Q: What does r2SCAN give for a Ga vacancy near the interface of Al2O3 on As-terminated In0.5Ga0.5As(001) (5.4 Å into the In0.5Ga0.5As from interface 2, the lower As-terminated (001) face of In0.5Ga0.5As against Al2O3, at a site bonded to 4 As) (remark: one site in one model; one charge is only metastable; the same calculation in HSE06 missed its lab check)?
A: The transition level above valence band of In0.5Ga0.5As (-2/-3) is 0.46 eV.